Task: estimate the DFT (PBE) result for Sb3AsO6 in No. 166.
Answer: volume per atom 20 Å³ per atom

Task: estimate the r2SCAN meta-GGA result for MgBe3H8 in No. 81.
Answer: volume per atom 10 Å³ per atom